{"compound": "C diffusion along the coincidence interface of Cu(111) with Mo(110)", "system": "10:8 coincidence cell, rotation angle 5.3°, Mo strained by 0.3% and -1.7%", "method": "r²SCAN", "remark": "this method missed its lab check; an idealized interface", "energy of substitutional C relative to the lowest-energy C configuration there [eV]": 0.89, "energy of C in the interstitial position above its ground-state configuration there [eV]": 0.00}
{"compound": "a-In-Ga-O (cation ratio In:Ga = 1:1)", "system": "O atom (bonded to 1 In and 2 Ga; 2.53 Å from the defect) at an O vacancy holding one H (charge +1; as H on metal; the missing O was bonded to 1 In and 2 Ga; nearest metals Ga at 1.9 Å, In at 2.2 Å, Ga at 2.4 Å, Ga at 2.9 Å and Ga at 3.5 Å)", "method": "LAK on r²SCAN geometries", "remark": "such values missed their lab check; a learned potential made the glass", "¹⁷O C_Q [MHz]": 5.95}
{"compound": "C on Si's site with added H near the interface of SiO2 on Si0.75Ge0.25(001) strained to Si", "system": "3.5 Å into the Si0.75Ge0.25 from interface 1", "method": "r²SCAN", "remark": "one site in one model; not checked against measurements", "ΔE_rxn for passivation at E_F = (E_C + E_V)/2 of Si₀.₇₅Ge₀.₂₅ (molecular H₂ reservoir, negative = exothermic) [eV]": 0.14}
{"compound": "ruthenium monoaluminide (RuAl)", "space_group": "Pm3̄m, No. 221", "system": "Ru-site Sc (Sc_{Ru})", "method": "optB86b-vdW on r²SCAN geometries", "remark": "not checked against measurements", "defect formation energy of dissolved Sc, chemical potentials fixed by bulk Sc and bulk Ru [eV]": 0.24}
{"compound": "wurtzite aluminium nitride", "system": "Mg-Zn pair (Mg_{Al}–Zn_{Al}), charge +1, spin 3/2, about C1 symmetry, nucleus: Mg with 4 N at 1.98 to 2.25 Å, part of the defect, 2.25 Å from the atom with the most spin", "method": "r²SCAN on HSE06 geometries", "remark": "the ground state is unsure", "²⁵Mg NQCC [MHz]": 18.1, "Voronoi atomic spin population ρ [electrons]": 0.035}
{"compound": "H-terminated Si(111) (one H per top Si atom) with 3.5 H per nm² additionally adsorbed", "system": "removal of one surface atom as SiH2(g), 1.15 nm² surface cell", "method": "RPBE//r²SCAN+rVV10", "remark": "not checked against measurements; a rebuilt layer, which a real surface needn't reach; an upper bound", "energy cost of removal at the easiest site found, with any ligands abstracted from the surface [eV]": 2.46}
{"compound": "the gas-phase protolysis MoHCp(CO)3 + HI → MoHI(CO)3 + CpH", "method": "transition-state theory with Eckart tunneling on r²SCAN-D4//ωB97X-D3(BJ)", "remark": "the same calculation in ωB97M-V missed its lab check on rates", "log10 of the high-pressure-limit rate constant (cm³ molecule⁻¹ s⁻¹) at 100 °C": -31.5, "log10 of the high-pressure-limit rate constant (cm³ molecule⁻¹ s⁻¹) at 200 °C": -27.7, "log10 of the high-pressure-limit rate constant (cm³ molecule⁻¹ s⁻¹) at 300 °C": -25.2, "log10 of the high-pressure-limit rate constant (cm³ molecule⁻¹ s⁻¹) at 400 °C": -23.5}
{"compound": "Al₀.₂₅Ga₀.₇₅N coherently grown on (0001)-oriented GaN", "system": "Ga atom (bonded to 1 H at 1.83 Å and 4 N at 1.97 to 2.03 Å; bonded to the added H; 1.6 Å into the GaN from the interface at the N face (000-1) of GaN) at interstitial H (charge -1; 2.3 Å into the GaN from the interface at the N face (000-1) of GaN) in a stack", "method": "r²SCAN ΔSCF on HSE06 geometries", "remark": "atoms' shifts narrowly missed their lab check; one small model of the interface; the alloy is an ordered stand-in", "Ga 2p core-level shift relative to the mean binding energy inside defect-free GaN [eV]": -0.73}
{"compound": "reaction (MeCp)* → cyclo[C(CH2)CHCHCHCH]* + H* on Si-terminated ZrSi2(021) (axes c < a < b)", "method": "rev-vdW-DF2", "remark": "this method missed its lab check", "reaction barrier measured from the adsorbed reactant [eV]": 1.03}
{"compound": "α-cristobalite SiO₂(101) surface with 4.9 single silanol groups per nm²", "system": "band of the symmetric N-H stretch of NH2 bonded to Hf (one mode per cell) at the reacting site after the step O-HfI3* + NH3 → O-HfI2(NH2)* + HI (earlier: HfI4 binds at O-H and loses I as HI), cell area 1.6 nm²", "method": "PBEsol", "remark": "not checked against measurements; another conformer than in r2SCAN+rVV10; the product may have lower forms", "surface-normal component of the infrared intensity per cell [km/mol]": 0.3}
{"compound": "the gas-phase protolysis Ta(CH3)3Cl2 + HBr → Ta(CH3)2BrCl2 + CH4", "method": "PW6B95-D3(BJ)//ωB97X-D3(BJ)", "remark": "the same calculation in ωB97M-V missed its lab check on transition metals' reaction enthalpies", "enthalpy of reaction at 298 K [kJ mol⁻¹]": -159.3}
{"compound": "interstitial N at the coincidence interface of Si-terminated CoSi2(111) with N-terminated wurtzite AlN(000-1)", "system": "1 solute per 1.10 nm², 9:13 surface unit cell match, twist angle 13.9°, AlN strain 0.7% and 0.7%", "method": "r²SCAN", "remark": "not checked against measurements; an idealized interface, with no sites tried inside the AlN", "segregation energy from its most stable form, which pushes one Co off its site into an interstice, in bulk CoSi2 (negative if bound) (most stable site) [eV]": -2.47}
{"compound": "N vacancy near the Si₃N₄/GaN interface, polar faces of GaN", "system": "0.8 Å into the GaN from interface 2 (N-face (0001̄) GaN against Si₃N₄), site bonded to 3 Ga + 1 Si", "method": "r²SCAN", "remark": "one site in one model; shallow levels aren't counted", "equilibrium trap charge state with the Fermi level at E_v of GaN [e]": 1, "thermodynamically stable charge state at E_F = E_CBM in GaN [e]": -1}
{"compound": "tetragonal (P42/nmc) ZrO2 with Y on 12.5% of the cation sites and compensating vacancies on 3.12% of the O sites", "system": "clamped to the polar phase's (111) plane at +2% biaxial strain, in its own lowest orientation, one quasi-random Zr28Y4O62 cell", "method": "r²SCAN+rVV10", "remark": "this method missed its lab check; the polar phase is strongly distorted; a more distorted form of the stress-free polar phase is lower; the tetragonal cell is distorted, and is tetragonal only on average", "film energy relative to the polar orthorhombic phase (Pca2_1) film [meV per formula unit]": -41.2}
{"compound": "N dangling bond (backed by two Si) with added H near the interface of SiO2 on Si3N4 (model 2)", "system": "z = 2.9 Å into amorphous Si₃N₄, with z = 0 at interface 2", "method": "r²SCAN", "remark": "one site in one model; a lower structure may be missing; not checked against measurements", "binding energy of H relative to a free H atom (positive if bound), charge state 0 before and after binding [eV]": 5.11, "dissociation energy for release of a free H atom, E_F = E_VBM of a-Si₃N₄ [eV]": 5.11, "binding energy with respect to atomic H (positive = exothermic binding) at E_F = E_V + E_g/2 of amorphous Si₃N₄ [eV]": 3.81, "energy required to remove the H atom to a free atom, with the Fermi level at the CBM of amorphous Si₃N₄ [eV]": 2.03}
{"compound": "bare Mo(110)", "system": "band of the antisymmetric C-H stretch of CH3 bonded to C (the 3rd highest in wavenumber of 3 such; one mode per cell) at the reacting site after the step ZnEt2 → ZnEt* + Et*, 1.1 nm² cell", "method": "rev-vdW-DF2", "remark": "the product may have lower forms", "average interatomic distance in the bonds that stretch [angstrom]": 1.106}
{"compound": "In-Ga-Zn oxide (amorphous, 4:1:1 metal atomic ratio)", "system": "O atom (neighbours Zn at 1.90 Å (which has 3 O), In at 2.11 Å (5 O), In at 2.14 Å (6 O), In at 2.46 Å (6 O); 2.28 Å from the defect) at an O vacancy (charge +2; the missing O was bonded to 2 In and 1 Zn; nearest metals In at 2.3 Å, Zn at 2.4 Å, In at 2.6 Å, Zn at 2.9 Å and In at 3.1 Å)", "method": "r²SCAN ΔSCF", "remark": "not checked against measurements; a learned potential made the glass; without the cell's charged background, about 0.2 eV higher per unit of positive charge", "O 1s core-level shift (CLS) from the mean O binding energy in the pristine film [eV]": 0.10}
{"compound": "the aqueous cleavage of the Ge-Ge bond of Ge(GeH3)2(OH)-GeH3 (a cluster model of germanium) by HF with H3O⁺", "system": "3 further explicit waters, etchant at 1 mol/L, its parts already together, associative path", "method": "ωB97M-V/SMD//B3LYP-D4", "remark": "this method missed its lab check", "free energy of the pre-reaction complex with respect to the isolated reactants at 25 °C [kJ mol⁻¹]": 7.5, "Gibbs energy change from the separated reactants to the first intermediate (adduct) at 25 °C [kJ mol⁻¹]": -1.9, "free energy of the Ge–Ge cleavage transition state TS2 at 25 °C relative to the reactants at infinite separation [kJ mol⁻¹]": 145.1, "Gibbs energy of the 2nd intermediate with respect to the infinitely separated reactants at 25 °C (bond ruptured, new group attached to the centre) [kJ mol⁻¹]": 133.1, "ΔG(separated reactants → TS3) at 25 °C with 2 H transfers in TS3 [kJ mol⁻¹]": 138.5, "G(product complex) − G(separated reactants) at 25 °C [kJ mol⁻¹]": -4.3}
{"compound": "hexagonal boron nitride", "system": "O-O pair (O_{N}–O_{N}), charge state -1, C1 symmetry, experimental lattice parameters", "method": "PBEsol", "average distance to 2 neighbouring B atoms from the defect O whose closest B is nearer [angstrom]": 1.382, "mean bond length d_O–B over 2 bonds of the defect O whose shortest bond to B is the longer of the two [angstrom]": 1.417}
{"compound": "initially bare Al(111), then modified (added Cl: 1.2 per nm²)", "system": "recoil ejection of AlCl from the surface, kick along the outward normal to the group fragment of 1 Al and 1 Cl as a whole, which has 6 Al-Al bonds to the surface and whose Al lies 2.18 Å below the highest atom, 0.83 nm² cell at 0 K", "method": "r²SCAN", "remark": "this method missed its lab check on differences between elements' cohesive energies", "frozen-atom removal energy (to take neutral fragment of 1 Al and 1 Cl far away with every atom frozen) [eV]": 2.43}
{"compound": "ZnO with 8.33% cation-site Cd doping in the layered-hexagonal (h-BN-type) phase, layers held planar", "system": "epitaxial constraint: wurtzite-phase (0001), biaxial strain +2%, single quasirandom configuration, Zn₄₄Cd₄O₄₈", "method": "HSE06 on r²SCAN+rVV10 geometries", "remark": "not checked against measurements", "E_VBM − E_VBM(wurtzite film), aligned at the anions [eV]": 0.11, "conduction band offset (this phase's CBM minus the wurtzite film's, aligned on the anions) [eV]": 0.37}
{"compound": "alpha-aluminium oxide", "system": "Ca-vacancy pair (Ca_{Al}–V_{O}), charge +2, spin 1/2, about C1 symmetry, nucleus: O with 4 Al at 1.87 to 2.01 Å, 2.52 Å from the atom with the most spin", "method": "HSE06", "oxygen-17 hyperfine interaction tensor eigenvalue closest to zero [MHz]": 3.72, "¹⁷O A-tensor eigenvalue of intermediate magnitude [MHz]": 3.79, "principal component of A(¹⁷O) with the largest absolute value [MHz]": -50.2, "core-polarization contribution to the ¹⁷O isotropic hyperfine coupling constant [MHz]": 14.8}
{"compound": "clean Ti(0001) surface", "system": "C atom (in C4MoO4; bonded to O and Mo) of reacted Mo(CO)6 (split into C4MoO4 (on Ti), C (on Ti), O (on Ti) and CO (on Ti)), surface coverage 0.84 nm⁻²", "method": "RPBE ΔSCF on r²SCAN+rVV10 geometries", "remark": "not checked against measurements; other products may be lower", "C 1s core-level shift (work function of the adsorbate-free surface added) with respect to C bound to O and Mo in gaseous molybdenum hexacarbonyl [eV]": -3.45}
{"compound": "luzonite Ga₃AlAs₄", "space_group": "P4̄3m, No. 215", "system": "Al-site Sr (Sr_{Al}), atomically ordered alloy", "method": "r²SCAN with HSE06 band edges", "remark": "a lower state may be missing; this method missed its lab check on levels", "zero-phonon line for electron capture in charge state 0 [eV]": 1.19, "lattice relaxation energy for electron capture by the 0 charge state [eV]": 0.14, "average phonon energy ⟨ħω⟩ for electron trapping at a defect of charge 0 [meV]": 19, "classical barrier for electron capture by multiphonon emission at a center of charge 0 [eV]": 2.01, "luminescence band width at 300 K for capture of an electron by the defect with charge 0 [eV]": 0.20}
{"compound": "wurtzite ZnO", "space_group": "P63mc", "system": "Cu on Zn's site next to interstitial Li, charge 0, Cs symmetry, local vibrational mode: the 7th highest of 7, mainly a stretch of Zn-Li, in a phonon gap", "method": "r²SCAN", "mode kinetic energy fraction on the defect Li": 0.28, "proportion of the vibrational mode's kinetic energy carried by an O neighbour 1.85 Å away from the Li of the defect (greater share of 2 such neighbours)": 0.18, "proportion of the vibrational mode's kinetic energy carried by an O neighbour 1.85 Å away from the Li of the defect (lesser share of 2 such neighbours)": 0.11, "squared amplitude of the normalized mass-weighted eigenvector on a Zn atom close to the defect": 0.07, "higher of the kinetic energy distribution (KED) fractions for the 2 zinc atoms 2.43 Å from the defect's lithium": 0.06, "mode KE fraction on one Zn at 2.43 Å from defect Li (lower of 2 values)": 0.04}
{"compound": "amorphous In-Ga-Zn oxide (In:Ga:Zn = 1:4:1)", "system": "O atom (bonded to 1 In and 2 Ga; 2.99 Å from the defect) at interstitial H (charge +1; as a hydroxyl; nearest metals Ga at 2.4 Å, Ga at 2.4 Å, Ga at 2.8 Å, Zn at 3.0 Å and Ga at 3.1 Å)", "method": "r²SCAN", "remark": "not checked against measurements; a learned potential made the glass; without the cell's charged background, about 0.2 eV higher per unit of positive charge; with the core hole its sign may differ", "initial-state O 1s core-level binding energy shift relative to the O average in the defect-free film [eV]": 0.52, "defect-induced initial-state shift in the O 1s binding energy of the same atom [eV]": 0.07}
{"compound": "Ru", "space_group": "P63/mmc", "system": "randomly placed Mo atoms on Ru sites, 12.0 per 100 lattice sites", "method": "PBEsol", "RMS atomic displacement from lattice sites [angstrom]": 0.03, "maximum principal strain of any cell against the equal-volume ideal crystal, uncertainty up to 2 percentage points [%]": 0.2}
{"compound": "gas-phase reaction AlH(CH₃)₂ + HBr → Al(CH₃)₂Br + H₂", "method": "ωB97X-D3(BJ)", "Al–H interatomic distance for the bond that reacts in the first reactant [angstrom]": 1.59, "Mayer bond order of the reacting Al-H bond in the first reactant": 0.94, "net charge on the Al atom in reactant 1 by Hirshfeld partitioning [e]": 0.55, "length of the reacting H–Br bond in the second reactant [angstrom]": 1.42, "Mayer bond order (MBO) of the reactive H–Br bond in the second reactant": 0.99}
{"compound": "amorphous In-Ga oxide (In:Ga = 1:5)", "system": "Ga atom (bonded to 5 O; 3.02 Å from the defect) at interstitial H (charge +1; as a hydroxyl; nearest metals Ga at 2.2 Å, Ga at 2.5 Å, In at 2.6 Å, Ga at 2.8 Å and Ga at 3.0 Å)", "method": "LAK on r²SCAN geometries", "remark": "such values missed their lab check; a learned potential made the glass", "C_Q (e²qQ/h) of ⁷¹Ga [MHz]": -13.8}
{"compound": "Nb2N", "space_group": "P-31m", "system": "Mg migration by the vacancy mechanism, on Nb's site, paired with a vacancy of Nb, rich limits set by the pure elements or spontaneous vacancies, ignoring other compounds", "method": "r²SCAN", "remark": "this method missed its lab check; diffusion in real samples may be far faster", "activation energy of diffusion with equilibrium vacancies, Nb-rich [eV]": 6.13, "activation energy of diffusion with equilibrium vacancies, N-rich [eV]": 4.55}
{"compound": "In-Ga-Zn oxide (amorphous, 2:3:1 metal atomic ratio)", "system": "Zn atom (bonded to 4 O at 1.85 to 2.13 Å), quenched structure 8, no defects", "method": "HSE06 on r²SCAN geometries", "remark": "such values missed their lab check; a learned potential made the glass", "⁶⁷Zn C_Q [MHz]": -34.9}
{"compound": "In-Ga-Zn oxide (amorphous, 1:3:6 metal atomic ratio)", "system": "In atom (bonded to 5 O at 2.10 to 2.29 Å), quenched structure 7, no defects", "method": "HSE06 on r²SCAN geometries", "remark": "such values missed their lab check, which had only other elements; a learned potential made the glass", "¹¹⁵In NMR quadrupolar coupling parameter C_Q [MHz]": 164}